DFT results

With PBEsol, we obtain for the ruthenium platinum palladium silicide RuPtPdSi3 (P4mm) a lattice parameter a of 2.992 Å, a c-axis lattice parameter of 9.069 Å, a crystal density of 9.960 g/cm3 and a nearest-neighbor distance averaged over all atoms of 2.578 Å.